DFT results

crystal & space group & case & method & remark & result \\
\hline
rhombohedral In₃ScO₆ & R3 & - & MACE-MPA-0 (machine-learned potential) & - & bulk modulus 156 GPa \\
CrBr₃ & - & freestanding sheet, biaxially strained in plane by +0.5% & r2SCAN+rVV10 & doubtful & computed band gap 2.11 eV \\
rhombohedral TiWN₂ & R3̄m & pressurized to 1.5 GPa & DFT-PBEsol & - & density of states within about 0.2 eV of the Fermi level 0.515 states/eV per atom \\
RuCuAl4 & P4/mmm & -1% biaxial strain in the (001) plane & MACE-MPA-0 (machine-learned potential) & - & energy relative to the unstrained cell 2.596 meV/atom; mean in-plane stress, positive in tension -2.544 GPa \\